Simulation summary

unsupported 4-cation-layer ZrO2 (110) slab cleaved from the monoclinic P21/c phase, no adsorbates; r2SCAN+rVV10 (remark: not checked against measurements; the k-mesh can miss a band edge); electron affinity (from the bulk band edge, mean of both faces) 2.01 eV
self-supporting (100)-cut sheet of orthorhombic HfO2 (polar space group Pmn2_1, No. 31) made up of 5 layers of cations, pristine surface, indexed using lattice parameters 3.4, 5.1 and 3.8 Å; r2SCAN+rVV10 (remark: not checked against measurements; the k-mesh can miss a band edge); electron affinity (from the bulk band edge, mean of both faces) 1.36 eV
freestanding (001)-oriented brookite (Pbca) TiO2 film 6 cation layers thick, indexing cell: 9.2 × 5.4 × 5.1 Å, surface substitution: O → 2 F, count on each face: 1 per 50 Å² cell; one-shot HSE06 on r2SCAN+rVV10 orbitals and geometries (remark: not checked against measurements; one-shot gaps come out too wide in this compound; the k-mesh can miss a band edge); electron affinity (from the bulk band edge, mean of both faces) 4.23 eV
a free-standing (100) film of 6 cation layers cut from polar orthorhombic (Pca21) Hf0.5Zr0.5O2, polar axis c, Hf and Zr in alternate planes, with 1 HCl taken up on each face per 26 Å² cell; one-shot HSE06 on r2SCAN+rVV10 orbitals and geometries (remark: not checked against measurements; sensitive to the arrangement of H; the k-mesh can miss a band edge); electron affinity (from the bulk band edge, polarization's positive face) 3.38 eV; electron affinity (from the bulk band edge, polarization's negative face) 3.60 eV